optB88-vdW//rev-vdW-DF2 predicts that adsorbed SiI2 on Si-terminated Mo3Si(110) (remark: the same calculation in rev-vdW-DF2 missed its lab check on binding energies; some starts fell apart, so it may be short-lived) has a harmonic Gibbs free energy of adsorption at 10 Pa and 200 °C of -1.56 eV, a harmonic Gibbs free energy of adsorption at 10 Pa and 300 °C of -1.29 eV and a harmonic Gibbs free energy of adsorption at 10 Pa and 400 °C of -1.03 eV.
a collision-limit estimate on CCSD(T)//PBE0-D3(BJ) gives the gas-phase reaction NbF5 → NbF4 + F (remark: not checked against measurements) an upper-bound log10 k(p→∞) at 200 °C, with k in s⁻¹ of -38.6, an upper-bound log10 k(p→∞) at 300 °C, with k in s⁻¹ of -28.7 and an upper-bound log10 k(p→∞) at 400 °C, with k in s⁻¹ of -21.8.
r²SCAN predicts that Al replacing Si in hafnon (HfSiO4) (charge -1, atom: O with 1 Al at 1.72 Å and 2 Hf at 2.03 to 2.18 Å, 1.7 Å from the defect) has a ground-state q_Bader(O) of -1.42 e and a change in O Bader charge relative to the perfect crystal of 0.06 e.
HSE predicts that a H interstitial defect in InP (lowest-energy configuration for each charge state) (remark: a charge isn't stable at this strain) has a ΔE_f (q = -1, E_F = E_VBM) at a hydrostatic volume change ΔV/V_0 = +1.5% of -7 meV, a ΔE_f at +2% biaxial strain in the (001) plane, lowest-energy defect orientation, q = -1, E_F = E_VBM of -130 meV and a strain-induced shift in formation energy for the lowest-energy defect orientation, uniaxial stress along [110], +1% strain, q = -1, E_F = E_VBM of -41 meV.
PBEsol on rescaled r2SCAN geometries gives a H interstitial defect in orthorhombic RhSi [No. 62] (preferred site, H chemical potential from H2(g)) (remark: not checked against measurements) a solution energy without ZPE correction of 0.49 eV and an impurity solution energy after r2SCAN zero-point correction of 0.52 eV.
harmonic transition-state theory on r2SCAN+rVV10//rev-vdW-DF2 predicts that the surface reaction RhCl(CO)2(ads) + AlH3(ads) → AlH3Cl(ads) + Rh(CO)2(ads) on Rh(111) (remark: the same calculation in rev-vdW-DF2 missed its lab check on barriers; the slab's lower magnetic state isn't used) has a base-10 logarithm of the per-site forward rate constant in s⁻¹ at 200 °C and unit coverages of 6.5, a base-10 logarithm of the per-site forward rate constant in s⁻¹ at 300 °C and unit coverages of 7.4, a base-10 logarithm of the per-site forward rate constant in s⁻¹ at 400 °C and unit coverages of 8.1 and a base-10 logarithm of the per-site reverse rate constant in s⁻¹ at 300 °C and unit coverages of -0.8.
harmonic transition-state theory on optB88-vdW//rev-vdW-DF2 predicts that the reaction Si(CH3)2(N(C(CH3)(NCH3))(CH3))* → Si(CH3)(N(C(CH3)(NCH3))(CH3))* + CH3* on Cu(111) (remark: the same calculation in rev-vdW-DF2 missed its lab check on barriers) has a log10(k_f/s⁻¹) at 200 °C of -1.7, a log10(k_f/s⁻¹) at 300 °C of 0.8, a log10(k_f/s⁻¹) at 400 °C of 2.6 and a base-10 logarithm of the per-site reverse rate constant in s⁻¹ at 300 °C and unit coverages of 8.8.
rev-vdW-DF2//r2SCAN+rVV10 predicts that the reaction Si-H* + Ru(PhEt)(Et-chd) → Si-Ru(PhEt)(Et-chd·H)* (Ru(PhEt)(Et-chd) = (1-ethyl-1,4-cyclohexadiene)(ethylbenzene)ruthenium) on H-passivated Si(100)-2×1 with each dimer atom bonded to one H (supercell area of 1.18 nm²) (remark: r2SCAN+rVV10 missed its lab check on barriers; a lower path may exist; crowded by its periodic images) has an activation energy from the adsorbed state of 1.33 eV and an energy of the transition state with respect to the separated reactants of 0.71 eV.